Simulation summary

Mg-Si co-doped wurtzite AlN with 25% Mg and 25% Si on the cation sites, stress-free, one quasi-random Al24Mg12Si12N48 cell by r²SCAN+rVV10 -> mean Z*<sub>⊥</sub>(Al), perpendicular to c 2.57 e, average Born effective charge of Al along the c axis 2.71 e, mean Z*<sub>⊥</sub>(Mg), perpendicular to c 1.84 e, average Born effective charge of Mg along the c axis 1.99 e, mean Z*<sub>⊥</sub>(Si), perpendicular to c 3.08 e, average Born effective charge of Si along the c axis 3.14 e
the gas-phase dissociative electron attachment e⁻ + SiH3(hmds) → SiH2(hmds)⁻ + H, hmds: bis(trimethylsilyl)amido by PBE0-D3(BJ)//ωB97X-D3(BJ) (remark: not checked against measurements) -> thermochemical reaction threshold ΔE(0 K) 2.34 eV